Simulation summary

With rVV10, we obtain for GaSnSe in #12 a density of 4.979 g/cm³, a mean distance to the nearest neighbour of 2.635 Å and a mean distance from Sn to its 4 nearest neighbours of 2.752 Å.
With SevenNet-0 (machine-learned potential), we obtain for Ag₂Ge₂Si₂As₅P in #1 (remark: doubtful: it relaxed to a cell whose proportions differ from the given one's by over 8%) a bulk modulus of 57 GPa.
Calculations on ordered In₀.₅Ga₀.₅ in #187 with MACE-MPA-0 (machine-learned potential) yield a volume of 23.3 Å³ per atom.
Calculations on Au₄In₂Sn₃BiSb₂ in #121 with r2SCAN+SOC yield a formation energy of -0.05 eV per atom.
Calculations on Rb₂SnHg₂Te₄ in #12 with DFT-HSE06 yield a volume of 36.9 Å³ per atom.
Calculations on Cd₂Be₂S₃Se in #160 (-1.5% uniaxial deformation along [11̄00]) with DFT-HSE06 yield a calculated smallest direct gap of 2.566 eV.
Calculations on TaVGe2Si2 in C2/m with DFT-PBEsol yield a bulk modulus of 170 GPa.
Calculations on CdVPd2 in P4/mmm with PET-OMAD-S (machine-learned potential) yield a formation energy of -0.28 eV per atom.
With DFT (LDA), we obtain for BeAgVO₄ in #82 a shear modulus (Hill average) of 29.44 GPa, a Young's modulus (Hill average) of 79.65 GPa, an elastic constant C11 of 140.8 GPa, an elastic constant C12 of 72.81 GPa and an elastic constant C13 of 69.98 GPa.
With vdW-DF2, we obtain for AgHg₂InTe₄ in #121 a volume of 39.8 Å³ per atom.
Calculations on GeSn₂S₃Se₃ in #146 with HSE06+D3(BJ) yield a formation energy of -0.43 eV per atom.
With PBEsol+D3, we obtain for KRbCl2F2 in Cmcm (remark: doubtful) a hole mass (harmonic mean over directions) of 3.092 m_e.
With DFT-PBEsol, we obtain for LiZnBO₃ in #2 a volume of 9.9 Å³ per atom.
With AM05, we obtain for Ni₆In₅Sn in #155 a calculated band gap of 0.00 eV.
Calculations on BaGa₄Zn₃ in #123 with DFT-PBEsol yield a density of states within about 0.2 eV of the Fermi level of 0.401 states/eV per atom, a shear modulus (Hill average) of 28.27 GPa, a Young's modulus (Hill average) of 73.18 GPa, an elastic constant C11 of 86.90 GPa, an elastic constant C12 of 45.17 GPa and an elastic constant C13 of 39.68 GPa.
Calculations on MnNi₅ in #65 (+3.38% [100]/[010] shear strain) with PBEsol+DMFT yield a largest lasting moment of a d shell in the paramagnet of 3.484 μB and a largest instantaneous moment of a d shell of 3.656 μB.